Computed values

[DFT (r2SCAN)] LaBi3Te6 (C2/m), (010) surface plane: E_vac − E_VBM = 5.39 eV
[hybrid DFT (HSE06)] TcAlGe (P4/mmm): theoretical band gap = 0.00 eV
[DFT (r2SCAN)] SrTa2Si4O14 (Cmm2): volume per atom = 14.4 Å3/atom
[a calculation of effective masses (r²SCAN on HSE06's structure, without spin-orbit coupling)] PbHf3O8 (P-4m2): energy separation between the highest and second-highest valence bands at the VBM k-point = 0.16 eV